We ran r²SCAN with HSE06 band edges on P_Si in 9R perovskite barium metasilicate (site 3b at 0 0 0.5) and found that its number of unpaired electrons in the +1 charge state is 0.00, its number of unpaired electrons in the 0 charge state is 1 and its number of unpaired electrons in the -1 charge state is 0.00.